Computed values

Formula; Case; Functional; Remark; Result
P-4m2 phase of GaAlAs2 with carbon substituted for 3.12% of its arsenic atoms (6.8×10²⁰ dopants per cm³); neutral dopants arranged periodically in an ordered alloy, fixed undoped r2SCAN cell, without spin-orbit interaction; TASK on r2SCAN geometries; the same calculation in HSE06 missed its lab check; "rigid-band optical effective mass of the undoped host along the c axis at the same hole density 0.475 m_0; optical mass m*_opt normal to c (undoped host, rigid bands, same hole concentration) 0.480 m_0"
P-4m2 phase of InAlP2 with magnesium substituted for 6.25% of its aluminum atoms (6.8×10²⁰ dopants per cm³); neutral dopants arranged periodically in an ordered alloy, fixed undoped r2SCAN cell, without spin-orbit interaction; HSE06 on r2SCAN geometries; this method missed its lab check; "rigid-band optical effective mass of the undoped host along the c axis at the same hole density 0.710 m_0; optical mass m*_opt normal to c (undoped host, rigid bands, same hole concentration) 0.606 m_0"
InN (P63mc) with Se on 2.78% of the N sites (8.9×10²⁰ cm⁻³); periodic array of neutral dopants, at the undoped r2SCAN lattice, no spin-orbit coupling; TASK on r2SCAN geometries; the same calculation in HSE06 missed its lab check; "m*_opt ∥ c (undoped host, rigid bands, same n) 0.367 m_0; Drude effective mass transverse to the c axis of the dopant-free host with the same number of electrons in rigid bands 0.403 m_0"
InAlP2 (P-4m2) with Si on 6.25% of the In sites (6.8×10²⁰ cm⁻³); ordered alloy, periodic array of neutral dopants, at the undoped r2SCAN lattice, no spin-orbit coupling; r²SCAN; the same calculation in HSE06 missed its lab check; "m*_opt ∥ c (undoped host, rigid bands, same n) 0.335 m_0; Drude effective mass transverse to the c axis of the dopant-free host with the same number of electrons in rigid bands 0.499 m_0"
2H-MoS2 (P63/mmc) with Ti on 12.5% of the Mo sites (2.3×10²¹ cm⁻³); bulk layered crystal, periodic array of neutral dopants, at the undoped r2SCAN+rVV10 lattice, no spin-orbit coupling; r2SCAN on r2SCAN+rVV10 geometries; the same calculation in HSE06 missed its lab check; "rigid-band optical effective mass of the undoped host along the c axis at the same hole density 1.63 m_0; optical mass m*_opt normal to c (undoped host, rigid bands, same hole concentration) 0.929 m_0"
P-4m2 phase of Si3Ge with tellurium substituted for 0.521% of its silicon atoms (1.9×10²⁰ dopants per cm³); ordered alloy, periodic neutral dopants, 2Si+2Ge neighbor site, undoped r2SCAN lattice parameters, site sym. mm2, w/o SOC; LAK on r2SCAN geometries; "the same calculation in HSE06 missed its lab check; another form is close in energy, and other methods may prefer it"; "m*_opt ∥ c (undoped host, rigid bands, same n) 0.315 m_0; Drude effective mass transverse to the c axis of the dopant-free host with the same number of electrons in rigid bands 0.557 m_0"
Zn2SnO4 (P4122) with 12.5% of the Zn sites occupied by Ga (3.1×10²¹ cm⁻³); neutral dopant in a periodic supercell, site coordinated by 6 O, undoped r2SCAN lattice parameters, site symmetry 2, without SOC; LAK on r2SCAN geometries; "the same calculation in HSE06 missed its lab check; another form is close in energy, and other methods may prefer it"; "m*_opt ∥ c (undoped host, rigid bands, same n) 0.566 m_0; Drude effective mass transverse to the c axis of the dopant-free host with the same number of electrons in rigid bands 0.579 m_0"
nitrogen-doped 2H-MoS2 (P63/mmc) at a doping level of 5.8×10²⁰ atoms/cm³ (1.56% S-site substitution); bulk layered material, ordered neutral dopants, lattice constants fixed at pristine r2SCAN+rVV10 values, SOC neglected; r2SCAN on r2SCAN+rVV10 geometries; the same calculation in HSE06 missed its lab check; "rigid-band optical effective mass of the undoped host along the c axis at the same hole density 1.10 m_0; optical mass m*_opt normal to c (undoped host, rigid bands, same hole concentration) 0.759 m_0"